Calculated properties

## ScCr6Ge6 (space group P6/mmm), (10-11) surface, 11.5 Å film
PBEsol results
remark: doubtful: the cells may be in different spin or electronic states, so their differences needn't come from the stated change
E_vac − EF: 4.62 eV

## Rh3Bi2S2 (space group I2_13), S(Rh)^{0} defect, 28 atoms per supercell
HSE06 results
mean density of states in a window of roughly ±0.4 eV centred on EF: 0.321 states/eV per atom

## Cs2MoBr6 (space group Fm-3m)
r²SCAN+D3(BJ)-ATM results
mean density of states in a window of roughly ±0.4 eV centred on EF: 0.430 states/eV per atom
electron spin polarization in an energy window around EF: 99.87 %
largest local magnetic moment (spin contribution): 1.706 μB

## K2LiAs (space group Cmcm), V(K)^{0} defect, 32 atoms per supercell
HSE06 results
remark: doubtful
total spin moment ms of the cell: 1 μB